NbPtS2Se2 (Pm), 2D slab, 1 monolayer by optB88-vdW -> calculated band gap 0.00 eV